DFT results

Compound, Space group, Method, net spin moment [μB per atom]
LaHgGa, P63/mmc, PBEsol, 0.00
Cs3Bi2Cl9, P-3m1, r2SCAN+rVV10, 0.00
TlF3, I-4, r2SCAN+rVV10, 0.00
LiAlSiS4, I-4, HSEsol, 0.00
vacancy-ordered double perovskite Cs2WCl6, -, r2SCAN+U, 0.00
Ir2Se2BrCl, Pmm2, r2SCAN+rVV10, 0.00
MoO2Cl2·H2O, Pmn21, r2SCAN+D4, 0.00
TiFeNiGa, F-43m, r2SCAN, 0.00
ScOsBe2B2, Cmmm, r2SCAN, 0.00
LaO(OH), Pca21, HSE06, 0.00
PdRu(SO4)3, P-1, r2SCAN, 0.00
Li2SrSnSe4, I-42m, PBE, 0.00